Calculated properties

crystal  symmetry  system  functional  result
2H-MoS$_2$  -  Ti$_\text{Mo}$-N$_\text{S}$ associate  HSE06 hybrid DFT  transition level above valence band (-1/-2) 0.87 eV; transition level below conduction band (-1/-2) 0.57 eV
Dy₃AgGeS₇  P6₃  point defect F_S, site 6c at 0.11 0.28 0.94  r2SCAN with HSE06 band edges  unpaired electrons (charge +1) 0.00; unpaired electrons (charge 0) 1; unpaired electrons (charge -1) 0.00